## the gas-phase reaction Bi(NEt2)3 → Bi(NEt2)2 + NEt2
ωB97M-V//PBE0-D3(BJ) results
remark: not checked against measurements
bond dissociation enthalpy at 298 K: 182.3 kJ/mol
ΔG_r at 298 K and 1 bar: 118 kJ/mol
ΔG_r at 500 K and 1 bar: 75 kJ/mol
ΔG_r at 700 K and 1 bar: 32 kJ/mol

## ferroelectric orthorhombic HfO₂, hydrogen on the oxygen site (H_O), at the 4a Wyckoff position with 4 Hf + 3 O neighbours, average distance 2.33 Å
r2SCAN meta-GGA results
closest hydrogen–hafnium distance, charge state -1: 1.91 Å
Δr(H) from the lattice site, q = -1: 1.40 Å